DFT results

According to RPA+ on r²SCAN's orbitals, Ca migration by the interstitial mechanism in GaN (wurtzite, charge +2) (remark: this method missed its lab check) has an Em in the (0 0 1) plane of 1.42 eV.
At the CCSD(T) embedded in RPA+ level, carbon interstitial migration in GaP (neutral) (remark: The region's orbitals weren't clearly set apart from the rest in both structures, so the two regions may not be alike) shows a migration energy for three-dimensional diffusion of 0.77 eV.
At the r²SCAN level, nickel interstitial migration in MgO (neutral) (remark: this method missed its lab check) shows a migration energy for three-dimensional diffusion of 0.57 eV.
According to r²SCAN, potassium interstitial migration in CdTe (+1 charge state) (remark: this method missed its lab check) has a migration energy for three-dimensional diffusion of 0.97 eV.
At the RPA+ on HSE06's orbitals level, Zr migration by the interstitial mechanism in ZnSe (zinc-blende, charge +1, unpaired electrons: 3) (remark: The search reached its limit of time before it had tried every likely hop, so a lower path is likelier than usual; If the spin changes on the way, to 1 unpaired electrons, the barrier in r2SCAN could be as low as 0.78 eV; this method missed its lab check) shows a migration energy for three-dimensional diffusion of 1.66 eV.
According to r²SCAN, S migration by the interstitial mechanism in SiGe [F-43m] (ordered zinc-blende, charge 0) (remark: The program warned of excitonic_instability at the lowest form or on the highest hop, so an electronic state may not be the lowest; At the highest saddle the closed shell isn't the lowest electronic state) has a migration barrier in all three dimensions of 1.61 eV.
At the RPA+ on HSE06's orbitals level, hydrogen interstitial migration in La2O3 (hexagonal, +1 charge state) (remark: this method missed its lab check) shows an Em in the (0 0 1) plane of 0.48 eV.
According to r²SCAN, hydrogen interstitial migration in CTa [Fm-3m] (rock-salt) has a migration barrier in all three dimensions of 0.46 eV.
According to RPA+ on r²SCAN's orbitals, Hf migration by the vacancy mechanism in Ga2O3 (β-phase, on Ga's site, paired with a vacancy of Ga, charge -2) (remark: r2SCAN's barrier changed by -0.35 eV from the smaller supercell to the larger, so it may not be converged in the cell's size; this method missed its lab check) has an Em along [0 1 0] of 2.53 eV.
At the r²SCAN level, Mg migration by the interstitial mechanism in In2O3 (bixbyite, charge +2) (remark: this method missed its lab check) shows a migration energy for three-dimensional diffusion of 1.16 eV.
At the r²SCAN level, bromine interstitial migration in N4Si3 [P6_3/m] (β-phase, -1 charge state) shows an Em along [0 0 1] of 0.03 eV.
At the r²SCAN level, hydrogen interstitial migration in SZn (zinc-blende, +1 charge state) (remark: this method missed its lab check) shows a migration energy for three-dimensional diffusion of 0.62 eV.
According to r²SCAN, Au migration by the interstitial mechanism in GeO2 [P42/mnm] (rutile, charge +1) has an Em along [0 0 1] of 0.36 eV and an upper bound to the energy barrier for migration in three dimensions of 1.30 eV.
According to HSE, diffusion of tin-site strontium via tin vacancies in O2Sn [P4_2/mnm] (rutile, -6 charge state) (remark: The guest and the vacancy have formal charges of one sign, so they may repel, and be kept together only by the definition) has a migration barrier in all three dimensions of 2.47 eV.
At the r²SCAN level, Cl migration by the vacancy mechanism in Y2O3 [Ia-3] (bixbyite, on O's site, paired with a vacancy of O, charge +3) shows a migration barrier in all three dimensions of 1.80 eV and a maximum saddle-point energy of jumps in which the solute moves of 1.75 eV.
According to RPA+ on r²SCAN's orbitals, potassium interstitial migration in BN (hexagonal, +1 charge state) (remark: this method missed its lab check) has an Em in the (0 0 1) plane of 0.14 eV.